Q: What does HSE06 + spin-orbit coupling give for MgS0.625Te0.375/Hg0.625Mg0.375S0.75Se0.25 on InP(001)?
A: The electron barrier from the first layer into the second is -1.793 eV, the hole barrier from the first layer into the second is 0.438 eV, the calculated first layer's gap is 2.732 eV and the calculated second layer's gap is 1.378 eV.

Task: estimate the r2SCAN+rVV10 with HSE06 band edges result for cubic ZnS (110)/orthorhombic BaPdS₂ (110).
Answer: valence offset (film less substrate) -0.99 eV and conduction offset (film less substrate) 1.21 eV

Task: estimate the r2SCAN with hybrid band edges result for the Ba₀.₅Zr₀.₅O₁.₂₉N₀.₁₄/4H-SiC heterojunction (remark: a learned potential made the glass).
Answer: hole barrier 1.031 eV

Q: What does DFT (r2SCAN) give for a NbPt/SiO₂ stack (remark: a learned potential made the glass)?
A: The effective work function is 4.260 eV, the work function of the parted electrode is 4.273 eV and the unrelaxed work of separation is 1.182 J/m².